{"compound": "CdMg2Pd9", "space_group": "P-3m1, no. 164", "method": "HISS", "density of states within about 0.4 eV of the Fermi level [states/eV per atom]": 0.572}
{"compound": "Pt9TiHf2", "space_group": "P-3m1, no. 164", "method": "MS-B86bl", "density of states within about 0.4 eV of the Fermi level [states/eV per atom]": 0.386}
{"compound": "AgSrSi3", "space_group": "Fmm2, no. 42", "method": "GGA-PBEsol", "density of states within about 0.4 eV of the Fermi level [states/eV per atom]": 0.255}
{"compound": "CdTi5", "space_group": "P2/m, no. 10", "method": "GGA-PBEsol", "density of states within about 0.4 eV of the Fermi level [states/eV per atom]": 1.357, "highest zone-centre vibration of the computed cell [cm⁻¹]": 263.4}